Calculated properties

* corundum (aluminium oxide), substitutional P impurity at the O site, minimum-energy configuration at every charge state: DFT-HSE06 (remark: the supercell may bias an open shell's anisotropy; not checked against measurements) formation energy change ΔE_form of the defect in charge state 0 for a -1.5% hydrostatic change in cell volume 402 meV, formation energy change ΔE_form of the defect in charge state 0 for a +1.5% hydrostatic change in cell volume -394 meV, ΔE_form (-2% biaxial strain, (001) plane, q = 0) 884 meV, ΔE_form (+2% biaxial strain, (001) plane, q = 0) -896 meV, change in defect formation energy at -1% strain under uniaxial stress along [100] for charge state 0, most favorable orientation 148 meV, change in defect formation energy at +1% strain under uniaxial stress along [100] for charge state 0, most favorable orientation -175 meV
* sinoite (disilicon dinitride oxide), substitutional C impurity at the N site, minimum-energy configuration at every charge state: DFT-HSE06 (remark: the supercell may bias an open shell's anisotropy; not checked against measurements) formation energy change ΔE_form of the defect in charge state 0 for a -1.5% hydrostatic change in cell volume 65 meV, formation energy change ΔE_form of the defect in charge state 0 for a +1.5% hydrostatic change in cell volume -72 meV, ΔE_form (-2% biaxial strain, (001) plane, q = 0) 77 meV, ΔE_form (+2% biaxial strain, (001) plane, q = 0) -133 meV, change in defect formation energy at -1% strain under uniaxial stress along [100], charge state 0 5 meV, change in defect formation energy at +1% strain under uniaxial stress along [100], charge state 0 -10 meV
* AlN (aluminium nitride), defect pair of a N vacancy defect and a substitutional Ge impurity at the Al site, minimum-energy configuration at every charge state: DFT-HSE06 (remark: not checked against measurements) change in defect formation energy at -1.5% volumetric strain under hydrostatic deformation, charge state +2, Fermi level at the VBM 34 meV, change in defect formation energy at +1.5% volumetric strain under hydrostatic deformation, charge state +2, Fermi level at the VBM -43 meV, strain-induced shift in formation energy under -2% in-plane biaxial strain on (001), q = +2, EF = E_VBM -341 meV, strain-induced shift in formation energy under +2% in-plane biaxial strain on (001), q = +2, EF = E_VBM 258 meV, ΔE_form (-1% strain, uniaxial stress ∥ [100], q = +2, EF at VBM, most stable orientation) -74 meV, ΔE_form (+1% strain, uniaxial stress ∥ [100], q = +2, EF at VBM, most stable orientation) 41 meV
* β-Si3N4 [P63/m], Mg on Si's site next to O on N's site, in its lowest form at each charge: DFT-HSE06 (remark: the supercell may bias an open shell's anisotropy; not checked against measurements) formation energy change ΔE_form of the defect in charge state 0 for a -1.5% hydrostatic change in cell volume 188 meV, formation energy change ΔE_form of the defect in charge state 0 for a +1.5% hydrostatic change in cell volume -191 meV, ΔE_form (-2% biaxial strain, (001) plane, q = 0) 398 meV, ΔE_form (+2% biaxial strain, (001) plane, q = 0) -491 meV, change in defect formation energy at -1% strain under uniaxial stress along [100] for charge state 0, most favorable orientation 49 meV, change in defect formation energy at +1% strain under uniaxial stress along [100] for charge state 0, most favorable orientation -84 meV
* zircon-type ZrSiO4, oxygen divacancy, minimum-energy configuration at every charge state: DFT-HSE06 (remark: the supercell may bias an open shell's anisotropy; not checked against measurements) change in defect formation energy at -1.5% volumetric strain under hydrostatic deformation, charge state +1, Fermi level at the VBM -63 meV, change in defect formation energy at +1.5% volumetric strain under hydrostatic deformation, charge state +1, Fermi level at the VBM 48 meV, strain-induced shift in formation energy under -2% in-plane biaxial strain on (001), q = +1, EF = E_VBM -22 meV, strain-induced shift in formation energy under +2% in-plane biaxial strain on (001), q = +1, EF = E_VBM -59 meV, ΔE_form (-1% strain, uniaxial stress ∥ [100], q = +1, EF at VBM, most stable orientation) -26 meV, ΔE_form (+1% strain, uniaxial stress ∥ [100], q = +1, EF at VBM, most stable orientation) -45 meV
* diamond (carbon), substitutional Cd atom, minimum-energy configuration at every charge state: DFT-HSE06 change in defect formation energy at -1.5% volumetric strain under hydrostatic deformation, charge state +1, Fermi level at the VBM 652 meV, change in defect formation energy at +1.5% volumetric strain under hydrostatic deformation, charge state +1, Fermi level at the VBM -636 meV, strain-induced change in formation energy of the defect in charge state +1 with the Fermi level at the valence band maximum, most favourable orientation, (001) biaxial strain of -2% 1663 meV, strain-induced change in formation energy of the defect in charge state +1 with the Fermi level at the valence band maximum, most favourable orientation, (001) biaxial strain of +2% -1249 meV, ΔE_form (-1% strain, uniaxial stress ∥ [110], q = +1, EF at VBM, most stable orientation) 424 meV, ΔE_form (+1% strain, uniaxial stress ∥ [110], q = +1, EF at VBM, most stable orientation) -314 meV
* diamond cubic Si [Fd-3m], B on Si's site next to Ga on Si's site, in its lowest form at each charge: DFT-HSE06 (remark: the spin is unsure) formation energy change ΔE_form of the defect in charge state 0 for a -1.5% hydrostatic change in cell volume -68 meV, formation energy change ΔE_form of the defect in charge state 0 for a +1.5% hydrostatic change in cell volume 54 meV, formation energy shift for q = 0 under +2% in-plane biaxial strain on (001), energetically preferred orientation 54 meV, change in defect formation energy at -1% strain under uniaxial stress along [110] for charge state 0, most favorable orientation -55 meV, change in defect formation energy at +1% strain under uniaxial stress along [110] for charge state 0, most favorable orientation 9 meV
* o-hafnium dioxide [Pca2_1, #29], defect pair of a substitutional Si impurity at the Hf site and a substitutional N impurity at the O site, minimum-energy configuration at every charge state: DFT-HSE06 (remark: not checked against measurements) change in defect formation energy at -1.5% volumetric strain under hydrostatic deformation, charge state -1, Fermi level at the VBM 72 meV, change in defect formation energy at +1.5% volumetric strain under hydrostatic deformation, charge state -1, Fermi level at the VBM -81 meV, strain-induced shift in formation energy under -2% in-plane biaxial strain on (001), q = -1, EF = E_VBM 120 meV, strain-induced shift in formation energy under +2% in-plane biaxial strain on (001), q = -1, EF = E_VBM -264 meV, change in defect formation energy at -1% strain under uniaxial stress along [100], charge state -1, Fermi level at the VBM 36 meV, change in defect formation energy at +1% strain under uniaxial stress along [100], charge state -1, Fermi level at the VBM -49 meV